Simulation summary

RPBE run on diffusion of the pair of substitutional Sb and a vacancy on Si sites along the Σ3 (111)[1-10] symmetric tilt grain boundary in fluorite NiSi2 (remark: not checked against measurements) finished: defect segregation energy, E_seg, from the NiSi2 bulk to the boundary (negative for attraction) = -0.41 eV